Computed values

* Ta3WV4Ge4 [I4mm]: MACE-MPA-0 (machine-learned potential) (remark: doubtful: the cell is unstable against strain in DFT) incompressibility 210 GPa
* ordered Mg₀.₅Zn₀.₅SnAs₂ [No. 7]: PBEsol incompressibility 55 GPa
* BaRa2PbF8 [P4/mmm]: PBE0-1/3+SOC incompressibility 60 GPa
* Ba4Si2SeS7 [P1]: PBEsol incompressibility 32 GPa
* InAl₄As₃Bi₂ [No. 44]: PBEsol incompressibility 55 GPa
* MgAg₂Sn [No. 123]: SevenNet-l3i5 (machine-learned potential) incompressibility 62 GPa
* Co₆N [No. 162]: PBEsol incompressibility 236 GPa
* ordered Mg₀.₂Cd₀.₈Se₀.₂Te₀.₈ [No. 44]: PET-OMat-S (machine-learned potential) incompressibility 36 GPa
* Cd₆Te₃S₂Se [No. 8]: SevenNet-0 (machine-learned potential) incompressibility 38 GPa
* MgTiAu4 [Cmmm]: PBEsol incompressibility 148 GPa
* ordered K₀.₅Na₀.₅InI₀.₅Br₁.₅ [No. 6]: PBEsol incompressibility 18 GPa
* lithium aluminum selenide (LiAlSe₂) [No. 166]: PET-OMat-S (machine-learned potential) incompressibility 48 GPa
* Hf4InB2P [P-6m2]: MACE-MPA-0 (machine-learned potential) incompressibility 124 GPa
* LaAgIn₅ [No. 123]: PBEsol incompressibility 60 GPa
* Ca₄BiTe₂Cl [No. 139]: PET-OMAD-S (machine-learned potential) incompressibility 34 GPa
* ordered GaSb₀.₂As₀.₈ [No. 82]: LDA incompressibility 69 GPa
* BaPdInSn [No. 160]: PET-OMat-S (machine-learned potential) incompressibility 43 GPa
* barium yttrium oxide (BaY₂O₄) [No. 227]: SevenNet-l3i5 (machine-learned potential) incompressibility 103 GPa
* SrMo2Si2C [P4/mmm]: PBEsol incompressibility 156 GPa
* LaAl₃C₃ [No. 194]: PET-MAD-S 1.6 (machine-learned potential) incompressibility 139 GPa
* CdY₂ScN [No. 123]: PET-OMAD-S (machine-learned potential) incompressibility 92 GPa
* W₂Rh [No. 227]: HISS incompressibility 273 GPa
* NiZn₈ [No. 139]: PET-OMat-S (machine-learned potential) incompressibility 84 GPa
* Li2KInCl6 [R-3]: MACE-MPA-0 (machine-learned potential) incompressibility 14 GPa